Calculated properties

Calculations on an inhibitor layer of imidazole (bound by imidazole → imidazole*) on OH-terminated amorphous SiO2 (4.1 OH nm⁻²) (1.45 nm² cell, 0.7 molecules per nm²) with r2SCAN+rVV10 (remark: one patch of a glass that a learned potential made; the slab has a lower form; this layer may not form) yield a mean Bader charge of a molecule's largest adsorbed fragment of 0.09 e and a change in the cell's dipole moment from the uninhibited surface (positive if its positive end points outward) of -0.08 e Å.

Calculations on a full inhibitor layer of 1,3-dimethylimidazol-2-ylidene (bound by IMe + H* → C5H9N2*) on OH-terminated amorphous HfO2 (6.7 OH nm⁻²) (1.19 nm² cell, 0.8 molecules per nm²) with r2SCAN+rVV10 (remark: one more molecule would fit; one patch of a glass that a learned potential made) yield a mean Bader charge of a molecule's largest adsorbed fragment of 0.87 e and a change in the cell's dipole moment from the uninhibited surface (positive if its positive end points outward) of 0.61 e Å.